First-principles data

With LC-ωPBE-D3(BJ)/SMD//B3LYP-D4, we obtain for Si–O bond cleavage in SiH(OH)2–OSiH3 (HSQ cluster model) by H2O in aqueous solution (+3 explicit H2O, pure H2O, associative) (remark: this method missed its lab check) a Gibbs energy barrier at 25 °C (largest rise from the reactants or any minimum reached first) of 81.3 kJ/mol and a log10 of the Eyring rate per bond in s⁻¹ (25 °C, in pure water) of -1.4.
With PBEsol ΔSCF on r²SCAN+rVV10 geometries, we obtain for a surface Ru atom (bonded to 9 Ru, and to Cl and Hf of the adsorbate; level with the adsorbate-free surface's top heavy atom) beside reacted HfCp2Cl2 (split into C10H10ClHf (on Ru) and Cl (on Ru)) on bare Ru(0001) slab (surface concentration Γ = 0.99 nm⁻²) (remark: its lab check passed, but had no case like this; other products may be lower) a core-level Ru 3d5/2 binding energy (from the Fermi level, calibrated to one measured line) of 279.79 eV and a core-level Ru 3d5/2 binding-energy shift (relative to the substrate's own line) of -0.21 eV.
Calculations on an O atom (bonded to 2 Ga and 1 Zn; 2.50 Å from the defect) at interstitial H (charge +1; as a hydroxyl; nearest metals In at 2.6 Å, Zn at 2.7 Å, Zn at 2.7 Å, Zn at 2.7 Å and Ga at 3.3 Å) in underdense amorphous InGaZnO4 of density 5.24 g/cm³ with LAK on r²SCAN geometries (remark: such values missed their lab check; a learned potential made the glass) yield a quadrupole coupling C_Q of ¹⁷O of 4.32 MHz.
With r²SCAN, we obtain for InGaZnO4 (R3m) with Ge on 6.25% of the In sites (7.7×10²⁰ cm⁻³) (crystal with Ga and Zn in separate layers, periodic array of neutral dopants, at the undoped r2SCAN lattice, no spin-orbit coupling) (remark: the same calculation in HSE06 missed its lab check) a computed change in the band gap (undoped host with as many electrons in jellium) of -0.001 eV, a rise of the absorption edge (undoped host with as many electrons in jellium) of 1.007 eV, an optical effective mass (undoped host with as many electrons in jellium) of 0.390 m_e and a unscreened plasma energy (undoped host with as many electrons in jellium) of 1.65 eV.
With CCSD(T)//PBE0-D3(BJ), we obtain for the gas-phase reaction YF3 + H2O → YF2(OH) + HF (remark: not checked against measurements) a reaction enthalpy at 298 K of 49.0 kJ/mol.
Calculations on the reaction [C2H5S]* + MoO2Cl2 → Cl* + [C2H5S]MoO2Cl at a full inhibitor layer of ethanethiol (bound by EtSH + OH* → C2H5S* + H2O; 4.5 per nm²), less one molecule per cell, on amorphous Al2O3 with 7.2 OH per nm² (1.11 nm² cell) with optB88-vdW//r²SCAN+rVV10 (remark: not checked against measurements; one patch of a glass that a learned potential made; the slab has a lower form) yield a transition-state energy (relative to the separated reactants) of -0.63 eV, an activation barrier (from the adsorbed state) of 0.51 eV, a reaction energy (from the separated reactants to the adsorbed products) of -1.18 eV and a reaction energy (from the separated reactants to the separated products) of -0.24 eV.
With RPBE//rev-vdW-DF2, we obtain for Co(CH2CHCH2)(CO)* dissociation to Co(CH2CHCH2)* + CO* on CoSi2(111)-Si (remark: this method puts whole depositions too far uphill) a reaction energy (each species adsorbed separately) of -0.60 eV.
With harmonic transition-state theory on r²SCAN+rVV10//rev-vdW-DF2, we obtain for *AlCl2F → *AlClF + *Cl on the Al/Co-terminated CoAl(110) facet (remark: the same calculation in rev-vdW-DF2 missed its lab check on barriers; the slab's lower magnetic state isn't used) a log10 of the forward rate constant in s⁻¹ (200 °C) of 11.9, a log10 of the forward rate constant in s⁻¹ (300 °C) of 12.0, a log10 of the forward rate constant in s⁻¹ (400 °C) of 12.1, a log10 of the backward rate constant in s⁻¹ (300 °C, per site at unit coverages) of 8.1 and a log10 of the reaction probability per collision from the gas (300 °C) of 0.0.